PBEsol ΔSCF on r2SCAN+rVV10 geometries gives a surface Ge atom (bonded to 4 Ge, and to Al of the adsorbate; 1.6 Å below the adsorbate-free surface's top heavy atom) beside intact adsorbed AlMe3 on bare Ge(100) slab with p(2×2) dimer buckling (adsorbate coverage of 0.78 per nm²) (remark: its lab check passed, but had no case like this; a 3p hole stands in for the 3d one; at best metastable, as a reacted form is lower) a Ge 3d5/2 binding energy (referenced to the vacuum level of the adsorbate-free surface, calibrated to one measured line) of 34.00 eV and an EB(Ge 3d5/2) − EB(substrate Ge 3d5/2) of 0.18 eV.